amorphous InGaZnO₄ generated with a cooling rate of 270 K/ps, Ga atom (bonded to 4 O; 3.38 Å from the defect) at an O vacancy holding one H (charge +1; as H on metal; the missing O was bonded to 2 In, 1 Ga and 1 Zn; nearest metals In at 2.0 Å, Zn at 2.2 Å, In at 2.8 Å, Ga at 3.3 Å and Ga at 3.5 Å)
functional: DFT-r2SCAN
remark: not checked against measurements; a learned potential made the glass; includes a lasting rearrangement of the glass; without the cell's charged background, about 0.2 eV higher per unit of positive charge; with the core hole its sign may differ
initial-state ΔBE(Ga 1s) vs. the Ga mean in the defect-free film: 0.04 eV
initial-state gallium 1s core-electron binding energy minus that of the same atom without the defect: -0.06 eV